Computed values

Compound; Space group; Method; Remark; ΔH_mix relative to LaYAl₂O₆ (I-42m) and LaYSc₂O₆ (I-42m) [meV per atom]
Al₃La₂O₁₂ScY₂; #81; MACE-MPA-0 (machine-learned potential); doubtful: the cell and its end members may not have kept one structure; 8.826
AlLaO₆ScY; #82; LAK; doubtful: it includes the strain energy of another functional's geometry; -1.267